First-principles data

tetragonal ScNbCo2 in P4/mmm was studied in PET-OMat-S (machine-learned potential) (remark: without LO-TO splitting), where its highest zone-center phonon frequency equals 267 cm⁻¹. Within GGA-PBEsol, the (101) surface of Fe5Co3Pd2 in P4/mmm (10.8 Å film) is found to have a net magnetic moment of 2.02 μB per atom. orthorhombic TiSbTe in Immm was studied in r²SCAN-L, where its density of states within about 0.2 eV of the Fermi level equals 0.208 states/eV per atom. Within r²SCAN, the Cd_Zn defect in ilmenite-type ZnGeO3 (1 in every 8 substituted) is found to have a substitution energy of 1.02 eV. A neutral N vacancy in Y2PtN2 in I4/mmm (25-atom cell) was studied in HSE, where its density of states within about 0.4 eV of the Fermi level equals 0.148 states/eV per atom. A nanosheet of monoclinic Hf2Ti2Se5Te3 in Pm (3-layer-thick film) was studied in DFT-LDA, where its computed band gap equals 0.00 eV. the (100) tetragonal InGa3 surface in I4/mmm (6.1 Å thin film) was studied in HISS, where its computed band gap equals 0.00 eV. Within PBEsol+DMFT, hexagonal Zr6FeAs2 in P-62m is found to have a largest lasting moment of a d shell in the paramagnet of 0.342 μB and a largest instantaneous moment of a d shell of 1.793 μB. Within GGA-PBEsol, monoclinic Zr3PtRhPdAlIn2 in Pm is found to have a transverse speed of sound in a polycrystal of 2.697 km/s and an elastic Debye temperature of 340.5 K. V substituting for Mo in MoPO4 in Cmcm (1 in 8) was studied in HSE (remark: not the ground state), where its computed gap between filled and empty levels equals 1.887 eV, its net spin moment of the cell equals 23 μB and its largest spin moment on one atom equals 1.996 μB. NiAgCu2Al6 in P3m1 was studied in PET-OMat-S (machine-learned potential), where its shear modulus (Hill average) equals 51.82 GPa, its Young's modulus (Hill average) equals 133.5 GPa, its elastic constant C11 equals 174.0 GPa, its elastic constant C12 equals 81.52 GPa, its elastic constant C13 equals 53.77 GPa and its elastic constant C33 equals 221.3 GPa. Ca substituting for Ti in Ti3Al in P63/mmc (1 in 18) was studied in HSE, where its computed gap between filled and empty levels equals 0.000 eV.